IO6PbRb in #182 (gap: HSE06, wavelength: 589, thickness: 500) was studied in r²SCAN with independent particles and HSE06's gap, at 589 nm, where its refractive index at 589 nm (for photon energies below the direct gap) equals 1.84 and its refractive-index anisotropy Δn at 589 nm (when below the direct energy gap) equals 0.117.
Within r²SCAN+U with independent particles and r²SCAN+U's gap, at 589 nm, CaFeO2 in #113 (gap: own, wavelength: 589, thickness: 500) is found to have a refractive index at 589 nm (for photon energies below the direct gap) of 2.28 and a refractive-index anisotropy Δn at 589 nm (when below the direct energy gap) of 0.211.